At the HSE06 ΔSCF level, a Si atom (bonded to 4 O at 1.59 to 1.83 Å; 2.3 Å from the defect's centre; 2.2 Å into the amorphous SiO2 from the interface) at an O vacancy (charge +2; 3.1 Å into the amorphous SiO2 from the interface) in a stack of amorphous Al2O3 on amorphous SiO2 (remark: atoms' shifts narrowly missed their lab check; one small model of the interface; atoms move off their sites; the frozen core made Si's shifts 12% too large in test molecules; not converged with the cell's size) shows a XPS binding-energy shift of Si 2p from the same atom's defect-free value of 1.83 eV.

At the r²SCAN ΔSCF on HSE06 geometries level, a Si atom (bonded to 3 O at 1.61 to 1.62 Å and 1 Si at 2.31 Å; bonded to the added O; 0.2 Å into the Si from the Si/SiO2 interface at the channel's upper face) at interstitial O (charge 0; 0.8 Å into the Si from the Si/SiO2 interface at the channel's upper face) in a stack of HfO2/SiO2 bilayer on (001) silicon (remark: atoms' shifts narrowly missed their lab check; one small model of the interface; the frozen core made Si's shifts 12% too large in test molecules) shows a Si 2p binding energy minus its mean over interior atoms of the silicon without the defect of 2.32 eV.

According to PBEsol ΔSCF on r²SCAN geometries, Vac_Si-S_C in 4H-SiC (4H polytype, charge -2, on the Si site with 4 C at 1.88 to 1.89 Å and the C site with 4 Si at 1.88 to 1.90 Å, atom: Si with 3 C at 1.84 to 1.87 Å and 1 S at 2.19 Å, 2.2 Å from the defect) (remark: such values missed their lab check; the frozen core may make Si's shifts 10 to 20% too large) has a Si 2p core-level shift relative to the same site in the perfect crystal of -0.39 eV and a Si 2p core-level binding energy shift relative to the average over Si sites in the perfect crystal of -0.37 eV.

According to PBEsol ΔSCF on HSE06 geometries, a Si atom (bonded to 4 N at 1.71 to 1.78 Å; 3.4 Å from the defect's centre; 3.2 Å into the amorphous Si3N4 from the interface at the N face (000-1) of Al0.25Ga0.75N) at an N vacancy (charge +3; 4.0 Å into the amorphous Si3N4 from the interface at the N face (000-1) of Al0.25Ga0.75N) in a stack of Si3N4/Al0.25Ga0.75N structure with polar interfaces (remark: atoms' shifts narrowly missed their lab check; one small model of the interface; the frozen core made Si's shifts 12% too large in test molecules) has a XPS binding-energy shift of Si 2p from the same atom's defect-free value of 1.58 eV, an initial-state part of the defect-induced Si 2p BE shift (same atom, with vs. without the defect) of 1.69 eV and a final-state term of ΔEB(Si 2p) relative to the same atom in the defect-free model of -0.11 eV.

According to r²SCAN ΔSCF on HSE06 geometries, a Si atom (bonded to 3 O at 1.54 to 1.57 Å; 2.4 Å from the defect's centre; 2.3 Å into the amorphous SiO2 from the interface at the Ga face (0001) of GaN) at an O vacancy (charge +2; 0.7 Å into the amorphous SiO2 from the interface at the Ga face (0001) of GaN) in a stack of SiO2/GaN structure with polar interfaces (remark: atoms' shifts narrowly missed their lab check; one small model of the interface; a final state kept from drawing electrons into an empty level; the frozen core made Si's shifts 12% too large in test molecules) has a XPS binding-energy shift of Si 2p from the same atom's defect-free value of 2.45 eV.

According to r²SCAN ΔSCF on HSE06 geometries, a Si atom (bonded to 2 Si at 2.37 to 2.49 Å and 1 Ge at 2.44 Å; 1.9 Å from the defect's centre; 3.6 Å into the Si0.5Ge0.5 from the interface) at a Si vacancy (charge -2; 4.9 Å into the Si0.5Ge0.5 from the interface) in a stack of coherent Si0.5Ge0.5/Si(001) heterostructure with Si0.5Ge0.5 strained to the substrate (remark: atoms' shifts narrowly missed their lab check; one small model of the interface; the frozen core made Si's shifts 12% too large in test molecules) has a XPS binding-energy shift of Si 2p from the same atom's defect-free value of -0.36 eV.

At the HSE06 ΔSCF level, a Si atom (bonded to 1 H at 1.47 Å and 3 Si at 2.32 to 2.33 Å; bonded to the added H; 2.1 Å into the Si from the interface) at a Si vacancy with added 4 H (charge 0; 3.4 Å into the Si from the interface) in a stack of SiO2 on Si(001) (model 3) (remark: atoms' shifts narrowly missed their lab check; one small model of the interface; the frozen core made Si's shifts 12% too large in test molecules) shows a XPS binding-energy shift of Si 2p from the same atom's defect-free value of -0.05 eV.

According to PBEsol ΔSCF on HSE06 geometries, a Si atom (bonded to 3 N at 1.71 to 1.79 Å; 1.6 Å from the defect's centre; 4.4 Å into the amorphous Si3N4 from the interface at the Ga face (0001) of GaN) at an N vacancy (charge +1; 3.4 Å into the amorphous Si3N4 from the interface at the Ga face (0001) of GaN) in a stack of Si3N4/GaN structure with polar interfaces (remark: atoms' shifts narrowly missed their lab check; one small model of the interface; the frozen core made Si's shifts 12% too large in test molecules) has a XPS binding-energy shift of Si 2p from the same atom's defect-free value of 0.08 eV, an initial-state part of the defect-induced Si 2p BE shift (same atom, with vs. without the defect) of 0.66 eV and a final-state term of ΔEB(Si 2p) relative to the same atom in the defect-free model of -0.58 eV.

At the r²SCAN ΔSCF on HSE06 geometries level, a Si atom (bonded to 4 N at 1.70 to 1.84 Å; 1.9 Å from the defect's centre; 3.6 Å into the amorphous Si2N2O from the other interface) at an N vacancy (charge +1; 4.6 Å into the amorphous Si2N2O from the interface) in a stack of Si2N2O on Si(001) (remark: atoms' shifts narrowly missed their lab check; one small model of the interface; the frozen core made Si's shifts 12% too large in test molecules) shows a XPS binding-energy shift of Si 2p from the same atom's defect-free value of 0.38 eV.

According to PBEsol ΔSCF on HSE06 geometries, a Si atom (bonded to 3 Si at 2.30 to 2.33 Å; 2.6 Å from the defect's centre; 4.6 Å into the Si0.75Ge0.25 from the Si0.75Ge0.25/SiO2 interface at the channel's upper face) at C on Si's site with added H (charge -1; 3.0 Å into the Si0.75Ge0.25 from the Si0.75Ge0.25/SiO2 interface at the channel's upper face) in a stack of Si0.75Ge0.25(001) channel strained to Si with HfO2/SiO2 as gate dielectric (remark: atoms' shifts narrowly missed their lab check; one small model of the interface; the alloy is an ordered stand-in; the frozen core made Si's shifts 12% too large in test molecules) has a XPS binding-energy shift of Si 2p from the same atom's defect-free value of -1.31 eV, an initial-state part of the defect-induced Si 2p BE shift (same atom, with vs. without the defect) of -1.37 eV and a final-state term of ΔEB(Si 2p) relative to the same atom in the defect-free model of 0.06 eV.

At the PBEsol ΔSCF on HSE06 geometries level, a Si atom (bonded to 4 O at 1.56 to 1.69 Å; 2.9 Å from the defect's centre; 1.0 Å into the amorphous SiO2 from the interface) at an O vacancy with added Cl (charge +1; 0.1 Å into the amorphous SiO2 from the interface) in a stack of orthorhombic Hf0.5Zr0.5O2(100) film on an amorphous SiO2 substrate (remark: atoms' shifts narrowly missed their lab check; one small model of the interface; the alloy is an ordered stand-in; the frozen core made Si's shifts 12% too large in test molecules) shows a Si 2p XPS peak shift toward higher binding energy from the average position inside the amorphous SiO2 before the defect is introduced of 0.31 eV, an initial-state contribution to the Si 2p core-level shift relative to the mean line position inside defect-free amorphous SiO2 of 0.78 eV and a core-hole relaxation contribution to the Si 2p chemical shift vs. the defect-free a-SiO2 interior average of -0.47 eV.